| compound | case | theory | remark | diffuseness 1 - p of electron scattering (share of drift momentum lost, 0 if specular) | added resistivity times thickness per surface of a thick film (averaged over current directions) [μΩ cm nm] | added resistivity times thickness per surface of a thick film (current along [1-10]) [μΩ cm nm] | added resistivity times thickness per surface of a thick film (current along [001]) [μΩ cm nm] | diffuseness 1 - p of electron scattering (share of drift momentum lost, 0 if specular) (before relaxation) | added resistivity times thickness per surface of a thick film (if it were fully diffuse) [μΩ cm nm] |
|---|---|---|---|---|---|---|---|---|---|
| fluorite PtAl2(110) with a flat, clean surface | in-plane cell area 148 Å² | r²SCAN + Boltzmann transport | this method missed its lab check on pure metals | 0.364 | 5.30 | 4.21 | 6.38 | 0.285 | 14.54 |